DFT results

We ran r2SCAN meta-GGA on PrSCl in P4/nmm, tetragonal (+1.2% shear strain between [110] and [001]) and found that its highest spin magnetic moment among all atomic sites is 1.870 μB and its stress in shear is 0.387 GPa. When the gadolinium lithium sulfide GdLiS2 in R-3m, rhombohedral is calculated with HSE06 hybrid DFT, the highest spin magnetic moment among all atomic sites is 6.862 μB.